Q: What does r2SCAN meta-GGA give for Pd5BiSe (P4/mmm)?
A: The number of 4p electrons per selenium atom in filled states is 4.2 and the selenium 4p band centre (filled states only, Fermi level at zero) is -5.61 eV.

Q: What does r2SCAN meta-GGA give for Zr8Fe2Ni (C2/m)?
A: The DOS at E_F is 0.91 per eV per atom.

Task: estimate the r2SCAN+rVV10 result for RbHgPdCl5 (C2/c).
Answer: electric field gradient V_zz at Rb -2.27 ×10²¹ V/m², electric field gradient asymmetry η at the rubidium nucleus 0.17, absolute value of the nuclear quadrupole coupling constant of rubidium 7.34 MHz and highest ν_NQR(Rb) 3.69 MHz

Task: estimate the r2SCAN meta-GGA result for CaSn2O2(PO4)2 (Fddd).
Answer: mean Bader atomic volume of calcium 12.8 Å^3, mean Bader atomic volume of tin 10.1 Å^3, mean Bader atomic volume of phosphorus 2.8 Å^3 and mean Bader atomic volume of oxygen 14.4 Å^3

Task: estimate the r2SCAN+U result for Ba2CrSbO6 (Fm-3m).
Answer: unsigned on-site spin magnetic moment (Cr, w/ SOC) 2.47 μ_B

Q: What does r2SCAN meta-GGA give for ScRh3P2 (C2/m)?
A: The imaginary dielectric function ε_2 (interband only) at 0.5 eV is 46, the imaginary dielectric function ε_2 (interband only) at 0.75 eV is 30, the imaginary dielectric function ε_2 (interband only) at 1 eV is 30, the imaginary dielectric function ε_2 (interband only) at 1.25 eV is 25, the imaginary dielectric function ε_2 (interband only) at 1.5 eV is 25 and the imaginary dielectric function ε_2 (interband only) at 2 eV is 22.

Q: What does r2SCAN meta-GGA give for chalcopyrite MgSiN2?
A: The electric field gradient V_zz at N is 2.26 ×10²¹ V/m², the electric field gradient asymmetry η at the nitrogen nucleus is 0.61, the absolute value of the nuclear quadrupole coupling constant of nitrogen is 1.12 MHz and the highest ν_NQR(N) is 1.01 MHz.

Task: estimate the r2SCAN meta-GGA result for Ba2Ge (Pnma).
Answer: energy separation between the two highest valence bands 0.19 eV